Simulation summary

1. Mg4ZnO5 [Immm]: PET-OMAD-S (machine-learned potential) (remark: without LO-TO splitting) highest zone-center phonon 597 cm-1
2. BaSn2 [P63/mmc]: HSEsol+SOC calculated band gap 0.00 eV
3. Li4AgCl5 [R3m], -2% strain applied along the [1-100] axis: GW (G₀W₀@PBEsol) calculated smallest direct gap 4.890 eV
4. Cs2Sb2SeTe3 [P1]: DFT-PBEsol elastic Debye temperature 89.72 K
5. Pt2AgGa [P4/mmm]: DFT-PBEsol volume 15.1 Å³/atom
6. GaAl3P2Bi2 [R3m]: DFT (r2SCAN) density 5.050 g/cm³, mean distance to the nearest neighbour 2.491 Å, lattice constant a 4.176 Å, lattice constant c 41.19 Å, mean distance from the Bi site to its 4 nearest neighbours 2.669 Å
7. CsRbY2O4 [P-6m2], with the lattice vectors of CsRbLa2O4: DFT (r2SCAN) lowest optical phonon at the zone centre (negative if imaginary) 35.67 cm⁻¹, mean electronic relative permittivity 3.591, long-wavelength refractive index (mean over directions) 1.895, birefringence (extraordinary less ordinary index) -0.102
8. In2SnS [I-42d]: OFR2 formation energy -0.27 eV/atom
9. TiNb2Si2C5 [P3m1], with the lattice vectors of ZrNb2Si2C5: DFT-PBEsol lowest optical phonon at the zone centre (negative if imaginary) 56.81 cm⁻¹
10. HgSnSe [Cmme], under an applied pressure of 1.5 GPa: DFT (r2SCAN) volume 26.3 Å³/atom
11. MoV2 [Fd-3m]: DFT (r2SCAN) calculated band gap 0.00 eV
12. silver selenide (Ag2Se) [P-3m1]: HSE03 density of states within about 0.2 eV of the Fermi level 0.078 states/eV per atom